Formula & Symmetry & System & Theory & ħω_min of the three O normal modes (frozen host) [meV] & O LVM energy (middle of 3 modes, fixed host) [meV] & ħω_max of the three O modes (fixed host) [meV] \\
\hline
Re & P63/mmc & oxygen interstitial (O_i), most stable site, O next to 4 Re & r²SCAN & 78 & 78 & 100 \\